Calculated properties

At the vdW-DF-cx level, NbTa (space group Cmmm) (on the lattice of NbMo) shows a DOS within ~0.2 eV of E<sub>F</sub> of 1.321 states/eV per atom and an average Fermi velocity of 5.674 10⁵ m/s.
At the SCAN level, MgZn4Se2Te3 (space group R3m) shows a theoretical smallest direct gap of 0.992 eV.
At the DFT (PBEsol) level, TaSi3C4 (space group R3m) shows a DOS within ~0.2 eV of E<sub>F</sub> of 0.334 states/eV per atom.
At the r2SCAN meta-GGA level, Fe<sub>2</sub>NbV<sub>3</sub> (space group No. 123) (remark: doubtful) shows a stiffness matrix element C13 of 82.77 GPa, a stiffness matrix element C33 of 175.6 GPa, a stiffness matrix element C44 of 76.82 GPa, a maximum atom-resolved spin moment of 2.551 μ_B, a ν<sub>VRH</sub> of 0.273 and a polycrystalline longitudinal sound velocity of 5.501 km s⁻¹.
At the HSEsol level, AlIrU (space group No. 189) shows a theoretical energy band gap of 0.00 eV.
According to r2SCAN+D3(BJ), Bi<sub>2</sub>SbTe<sub>3</sub> (space group No. 164) (under uniaxial strain of -1.5% in the [0001] direction) has a cell parameter a of 4.402 Å, a c of 24.12 Å, a crystal density of 7.567 g cm⁻³, a mean NN distance of 3.073 Å, a shortest Te–neighbor distance in the first coordination shell of 3.057 Å and a longest center-to-vertex distance in the Te coordination polyhedron of 3.254 Å.
At the MN15-L level, YMgNaI<sub>6</sub> (space group No. 149) (remark: doubtful) shows an average electron effective mass of 0.77 m_e.
According to PET-OMat-S (machine-learned potential), BiLa<sub>2</sub>Te (space group No. 67) has a v<sub>t</sub> (polycrystal) of 1.781 km s⁻¹ and a θ<sub>D</sub> from the mean sound velocity of 180.1 K.